DFT results

Crystal	Space group	Method	Result
CrRu3Ga2 intermetallic	P4/mmm	r2SCAN	field gradient Vzz (Cr) -1.93 ×10²¹ V/m²; field gradient's asymmetry (Cr) 0.00; quadrupole coupling size (Cr) 7.01 MHz; highest NQR line (Cr) 3.50 MHz; field gradient Vzz (Ga) -1.09 ×10²¹ V/m²; field gradient's asymmetry (Ga) 0.00
Co3Ni2	R-3m	r2SCAN	bulk modulus 224 GPa
lead cadmium neptunium oxide (Pb2CdNpO6)	P2_1/c	r2SCAN	mean electron mass 9.40 electron masses
La2Cu3Ga5 intermetallic	P-4m2	r2SCAN	nearest neighbours (Cu–Ga) 2.39 Å; nearest neighbours (Cu–Cu) 2.44 Å; nearest neighbours (Ga–Ga) 2.64 Å; nearest neighbours (La–Cu) 3.22 Å
K2NbBrCl6	P1	r2SCAN+rVV10	electron density of states mass 7.4 m_e; effective density of conduction states at 300 K 5e+20 per cm³; distance to the next conduction band 0.02 eV; hole mass 15 m_e; hole density of states mass 16 m_e; effective density of valence states at 300 K 1.7e+21 per cm³
RhIr(BO3)2	R-3	r2SCAN shifted to the HSE06 gap	refractive index at 589 nm (across c) 2.61; refractive index at 589 nm (along c) 2.52
Ni3Be2Si2	R3m	r2SCAN	interband ε2 (0.5 eV) 51; interband ε2 (0.75 eV) 25; interband ε2 (1 eV) 23; interband ε2 (1.25 eV) 17; interband ε2 (1.5 eV) 18; interband ε2 (2 eV) 11
cesium cadmium americium telluride (CsCdAmTe3)	Cmcm	r2SCAN+rVV10	magnetisation 0.31 T; spin polarisation at Fermi level 100 %